the reaction CH3OH* → CH3* + OH* on Mo(110) / RPBE//rev-vdW-DF2 (remark: a lower path, on which other bonds change too, may exist) / E<sub>a</sub> from the adsorbed reactant 1.25 eV / transition-state level on the energy profile, with the gas-phase reactant as zero 0.98 eV
H-transfer step from adsorbed CH<sub>3</sub>CH<sub>2</sub>CH<sub>2</sub>CH<sub>2</sub> to the Ru(10-11) surface, CH<sub>3</sub>CH<sub>2</sub>CH<sub>2</sub>CH<sub>2</sub>* → CH<sub>3</sub>CH<sub>2</sub>CHCH<sub>2</sub>* + H* / RPBE//rev-vdW-DF2 / E<sub>a</sub> from the adsorbed reactant 0.22 eV
reaction RhCp(CO)2* → RhCp(CO)* + CO* on Rh(111) precovered with 10.2 O per nm², A = 1.57 nm² / RPBE//rev-vdW-DF2 (remark: the reactant is unbound in this method, so this means little) / E<sub>a</sub> from the adsorbed reactant 0.25 eV